Task: estimate the r²SCAN+U result for Pb2MnWO6 (Pnma).
Answer: electron effective mass 3.90 electron masses

Q: What does r²SCAN+U give for strontium copper nickel fluoride (SrCuNiF6) (C2)?
A: The quadrupole coupling size (Cu) is 146 MHz, the highest NQR line (Cu) is 73.2 MHz, the field gradient Vzz (Ni) is 1.97 ×10²¹ V/m², the field gradient's asymmetry (Ni) is 0.05, the quadrupole coupling size (Ni) is 7.73 MHz and the highest NQR line (Ni) is 3.87 MHz.

Task: estimate the DFT-r2SCAN result for MgAl2GeO6 (C2/c).
Answer: mean Bader basin volume (Mg) 5.3 Å³, mean Bader basin volume (Al) 3.3 Å³, mean Bader basin volume (Ge) 8.1 Å³ and mean Bader basin volume (O) 15.3 Å³

Task: estimate the DFT-r2SCAN result for the Cu-Ag compound Cu3Ag (P63/mmc).
Answer: interband ε2 (0.5 eV) 11, interband ε2 (0.75 eV) 3.2, interband ε2 (1 eV) 1.6, interband ε2 (1.25 eV) 2.1, interband ε2 (1.5 eV) 6.9 and interband ε2 (2 eV) 10

Task: estimate the r²SCAN shifted to the HSE06 gap result for ZnZr(SO4)3 (R3c).
Answer: refractive index at long wavelengths 1.62, electronic permittivity 2.61, refractive index at 589 nm 1.63, birefringence at long wavelengths 0.007, birefringence at 589 nm 0.008 and Abbe number 49

Q: What does DFT-r2SCAN give for SrGeO3 (R-3)?
A: The electron mass (in the ab plane) is 0.36 m_e and the electron mass (along c) is 0.51 m_e.

Q: What does r²SCAN+rVV10 give for C5H6AgClN2O4 (P-1)?
A: The electron mass (at 7° from a) is 1.5 m_e, the electron mass (at 15° from [111]) is 11 m_e and the electron mass (at 11° from [01−1]) is 44 m_e.

Q: What does DFT-r2SCAN give for the Zr-Ti-Co compound ZrTi2Co2 (I4/mmm)?
A: The volume is 15.7 Å³ per atom.

Q: What does DFT-r2SCAN give for HgAsP (P1)?
A: The formation energy is 0.08 eV per atom.

Task: estimate the DFT-r2SCAN result for rhodium germanide (Rh5Ge7) (I4mm).
Answer: shear modulus 61.7 GPa, Young's modulus 164 GPa, Poisson ratio 0.33, density 8.74 g/cm³, hydrostatic bulk modulus 158 GPa and universal anisotropy index 0.26

Q: What does DFT-r2SCAN give for the Cr-Mn-Pd compound CrMn3Pd12 (P4/mmm)?
A: The mean Bader basin volume (Cr) is 10.7 Å³, the mean Bader basin volume (Mn) is 10.8 Å³ and the mean Bader basin volume (Pd) is 16.2 Å³.

Q: What does DFT-r2SCAN give for Cs3Er(AsO4)2 (P-3m1) (remark: 4f levels left out)?
A: The theoretical least direct gap is 4.95 eV.

Task: estimate the DFT-r2SCAN result for Ti5Si2As2 (Cmce).
Answer: reflectance (450 nm) 44 %, reflectance (550 nm) 43 %, reflectance (633 nm) 46 % and reflectance (650 nm) 47 %

Task: estimate the DFT-r2SCAN result for the Mn-Au compound Mn3Au7 (C2/m).
Answer: volume 16.9 Å³ per atom

Q: What does r²SCAN+rVV10 give for C26H32N2O13 (C2)?
A: The electron density of states mass is 3.7 m_e, the effective density of conduction states at 300 K is 1.8e+20 per cm³, the distance to the next conduction band is 0.02 eV, the hole mass is 15 m_e, the hole density of states mass is 11 m_e and the effective density of valence states at 300 K is 9.2e+20 per cm³.

Task: estimate the r²SCAN+rVV10 result for silver cadmium gallium selenide (AgCd2GaSe4) (Pm).
Answer: volume 26.8 Å³ per atom

Task: estimate the DFT-r2SCAN result for thiospinel NiRh2S4.
Answer: states at the Fermi level per eV per atom of its element (Ni 3d) 1.07, states at the Fermi level per eV per atom of its element (Rh 4d) 0.40 and states at the Fermi level per eV per atom of its element (S 3p) 0.36

Q: What does r²SCAN+rVV10 shifted to the HSE06 gap give for cesium nickel iron sulfide (Cs2NiFeS4) (Fddd)?
A: The theoretical onset above band gap is 0.00 eV, the onset of direct absorption at 10 per μm is 1.65 eV, the direct absorption at 589 nm is 28 per μm and the efficiency of an ideal solar cell 0.5 μm thick by direct absorption is 29.9 %.

Task: estimate the DFT-r2SCAN result for sodium beryllium antimonide (NaBeSb) (P63/mmc).
Answer: hole mass (in the ab plane) 0.29 m_e and hole mass (along c) 4.5 m_e

Q: What does DFT-r2SCAN give for BaNiSn2Ge (I4mm)?
A: The field gradient Vzz (Ba) is 3.35 ×10²¹ V/m², the field gradient's asymmetry (Ba) is 0.00, the quadrupole coupling size (Ba) is 19.1 MHz, the highest NQR line (Ba) is 9.55 MHz, the field gradient Vzz (Ni) is -1.54 ×10²¹ V/m² and the field gradient's asymmetry (Ni) is 0.00.

Task: estimate the r²SCAN+rVV10 result for Cs2Hf(BO3)2 (R-3m).
Answer: quadrupole coupling size (Hf) 967 MHz, highest NQR line (Hf) 207 MHz, field gradient Vzz (B) 2.65 ×10²¹ V/m², field gradient's asymmetry (B) 0.00, quadrupole coupling size (B) 2.60 MHz and highest NQR line (B) 1.30 MHz

Q: What does DFT-r2SCAN give for the Sc-Ni-Zn compound ScNiZn (P-62m)?
A: The theoretical band gap is 0.00 eV.

Q: What does DFT-r2SCAN give for the Sr-Ag-Al compound SrAg2Al2 (P4/nmm)?
A: The plasma frequency is 5.32 eV, the rms Fermi velocity is 7.24 ×10⁵ m/s, the resistivity times mean free path is 13.2 ×10⁻¹⁶ Ω m², the lowest plasma frequency is 4.40 eV, the highest plasma frequency is 5.73 eV and the resistivity times mean free path along best axis is 10.9 ×10⁻¹⁶ Ω m².

Q: What does DFT-r2SCAN give for BaAuGa11 (C2/m)?
A: The width of hyperbolic range is 0.00 eV and the mean interband ε2 from 800 to 2500 nm is 94.